Simulation summary

Q: What does HSE06 give for polar orthorhombic (Pca21) HfO2 with Al on 6.25% of the cation sites, compensating vacancies on 1.56% of the O sites and uncompensated vacancies on 3.12% of the O sites (stress-free, one quasi-random Hf30Al2O61 cell) (remark: not checked against measurements)?
A: The calculated VBM–CBM gap (counting any defect levels) is 1.9 eV.

Q: What does HSE06 on r2SCAN+rVV10 geometries give for HfO2 in the polar orthorhombic Pca2_1 structure with W replacing 6.25% of the cations and 3.12% of the cation sites left empty for charge compensation (no applied stress, one quasirandom Hf29W2O64 supercell, single-domain homogeneous reversal, Pbcm-mediated, O crossing from one side of the cation planes to the other)?
A: The calculated VBM–CBM gap (at the transition state) is 3.8 eV.

Q: What does HSE06 on r2SCAN+rVV10 geometries give for non-polar orthorhombic (Pbcn) HfO2 with Ti on 12.5% of the cation sites (stress-free, one quasi-random Hf28Ti4O64 cell) (remark: not checked against measurements)?
A: The calculated VBM–CBM gap (counting any defect levels) is 5.0 eV.

Q: What does HSE06 on r2SCAN+rVV10 geometries give for rock-salt Al0.83Sc0.17N doped with 8.33 at.% Y (cation basis) (zero stress, one Al36Sc8Y4N48 special quasirandom structure (SQS)) (remark: this method missed its lab check)?
A: The calculated VBM–CBM gap (counting any defect levels) is 2.7 eV.